N on O's site in amorphous InGaZnO4 of low density (5.24 g/cm³) (at an O site originally bonded to Ga at 1.86 Å, Ga at 1.90 Å, Zn at 2.03 Å, Zn at 2.27 Å) was studied in HISS (remark: a learned potential made the glass; not checked against measurements, and a related check on crystals missed; a single hole may be bound too weakly; one site in one model), where its charge-state transition level (1−/0) under the CBM equals 1.63 eV and its charge-state transition level (1−/0) referenced to the VBM equals 1.72 eV.
Within HISS, interstitial O in amorphous In-Ga-Zn oxide (In:Ga:Zn = 3:2:1) (at a site where it rests at charge 0 as a peroxide ion, with O bonded to Ga at 1.91 Å, In at 2.16 Å, and O bonded to Zn at 1.98 Å, Ga at 2.01 Å) (remark: a learned potential made the glass; not checked against measurements, and a related check on crystals missed; a single hole may be bound too weakly; one site in one model) is found to have a charge-state transition level (1−/0) under the CBM of 0.56 eV, a charge-state transition level (2−/1−) under the CBM of 1.99 eV, a charge-state transition level (1−/0) referenced to the VBM of 2.84 eV and a charge-state transition level (2−/1−) referenced to the VBM of 1.41 eV.
Within HISS, Cl on O's site in amorphous In-Ga-Zn oxide (In:Ga:Zn = 10:1:1) (at an O site originally bonded to In at 2.01 Å, In at 2.12 Å, In at 2.14 Å) (remark: a learned potential made the glass; not checked against measurements; one site in one model) is found to have a charge-state transition level (1−/1+) under the CBM of -0.51 eV.
the fluorine-on-oxygen substitutional defect in amorphous indium-gallium-zinc oxide (In:Ga:Zn molar ratio of 5:1:6) (at an O site originally bonded to Ga at 1.82 Å, In at 2.15 Å, In at 2.16 Å) was studied in DFT-HSE06 (remark: a learned potential made the glass; not checked against measurements; one site in one model; may include the glass's own relaxation), where its charge-state transition level (1−/1+) under the CBM equals -1.40 eV.
an O vacancy in amorphous In-Ga-Zn oxide (In:Ga:Zn = 1:4:1) (174-atom sample no. 6) was studied in HSE06 (relaxed in HSE06) (remark: a learned potential made the glass; not checked against measurements; the RPA puts such levels lower in energy), where its CTL (+2/0) depth from the CBM, most stable site at each charge equals 0.31 eV.